compound	space group	method	result
Ge2ON2	C2/m	HSE06	calculated band gap 2.39 eV
NiAs-type chromium monotelluride	-	r²SCAN+rVV10	density 6.38 g/cm³; cohesive energy 3.49 eV/atom; states at Fermi level 0.372 per eV per atom